Calculated properties

kappa-Mo4O3Zr9 (11-20), Zr termination above 2 Zr and, on the other side, Mo termination above Zr3Mo2O / r2SCAN meta-GGA / mean surface energy 2.01 J/m² / mean tensile surface stress averaged over directions 2.1 N/m
BiSbSe3 (space group Pnma), (103) surface, ending in Se (out of BiSbSe) over Sb, Se, Bi, Se and Se and, on the other side, ending in Se over Se, Se, BiSb (out of BiSbSe) and BiSbSe / r2SCAN+rVV10 / mean surface energy 0.25 J/m² / empty surface states below conduction bottom 0.19 eV / mean tensile surface stress averaged over directions 0.2 N/m
Sc2Te (101) (space group Pnma, #62), Te termination above Sc and Te and, on the other side, Sc termination above Sc / r2SCAN meta-GGA / mean surface energy 0.98 J/m² / mean tensile surface stress averaged over directions 0.5 N/m
La2OSc2Sn2 (101) (space group I4/mmm, #139), ScO termination above La and, on the other side, La termination above Sn / r2SCAN meta-GGA / mean surface energy 1.19 J/m² / mean tensile surface stress averaged over directions 1.0 N/m
AsCaPt (001) (space group I41md, #109), Pt termination above As, Ca and Pt and, on the other side, Ca termination above As, Pt, Ca, As, Pt, Ca, As and Pt / r2SCAN meta-GGA / mean surface energy 1.13 J/m² / mean tensile surface stress averaged over directions 0.4 N/m
Sc3Zn5 (space group I4/mmm), (001) surface, ending in ScZn over 2 Zn and, on the other side, ending in 2 Zn over Sc / r2SCAN meta-GGA / mean surface energy 1.46 J/m² / mean tensile surface stress averaged over directions 1.5 N/m
MgHfPt6 (space group P4/mmm), (001) surface, ending in MgPt over 2 Pt and, on the other side, ending in 2 Pt over HfPt / r2SCAN meta-GGA / mean surface energy 1.97 J/m² / mean tensile surface stress averaged over directions 1.3 N/m
Y4Ni3Al (space group Pmm2), (010) surface, ending in Y2NiAl over Y2Ni2 and, on the other side, ending in Y2Ni2 over Y2NiAl / r2SCAN meta-GGA / mean surface energy 1.30 J/m² / mean tensile surface stress averaged over directions 0.7 N/m
As2Mg2Zn (10-10) (space group P3m1, #156), half a layer of Mg termination above ZnAs and, on the other side, half a layer of Mg termination above MgAs / r2SCAN meta-GGA / mean surface energy 0.78 J/m² / mean tensile surface stress averaged over directions -0.9 N/m
AuLa2OP2 (001) (space group C2/m, #12), O termination above La and, on the other side, P termination above Au / r2SCAN meta-GGA / mean surface energy 1.00 J/m² / mean tensile surface stress averaged over directions 0.7 N/m
Mn3NPd antiperovskite (100), Mn2N termination above MnPd and, on the other side, MnPd termination above Mn2N / r2SCAN meta-GGA / mean surface energy 1.39 J/m² / mean tensile surface stress averaged over directions 2.3 N/m
Ba3O9Sn2Zr (01-11) (space group P-3m1, #164), ZrSn2O6 termination above Ba3O3 and, on the other side, Ba3O3 termination above ZrSn2O6 / r2SCAN meta-GGA / mean surface energy 1.20 J/m² / filled surface states above valence top 0.49 eV / empty surface states below conduction bottom 1.23 eV / mean tensile surface stress averaged over directions 2.2 N/m
CdMgP4Sn2 (101) (space group I-4, #82), half a layer of Cd termination above P and Sn and, on the other side, half a layer of Cd termination above P and Mg / r2SCAN+rVV10 / mean surface energy 1.02 J/m² / mean tensile surface stress averaged over directions 1.4 N/m
ZrNbO4 (space group I41md), (101) surface, ending in half a plane of Nb over O and ZrO2 and, on the other side, ending in half a plane of Nb over O and NbO2 / r2SCAN meta-GGA / mean surface energy 1.29 J/m² / mean tensile surface stress averaged over directions 0.2 N/m
AgCr2Te4 (space group Fd-3m), (111) surface, ending in Cr over Ag and, on the other side, ending in Ag over 3 Te / r2SCAN+rVV10 / mean surface energy 0.71 J/m² / mean tensile surface stress averaged over directions 0.3 N/m
ordered GeTe0.875Se0.125 (11-20) (space group R3m, #160), Ge termination above Ge2Te4 and, on the other side, Ge4Te3Se termination above Ge / r2SCAN+rVV10 / mean surface energy 0.49 J/m² / mean tensile surface stress averaged over directions 0.5 N/m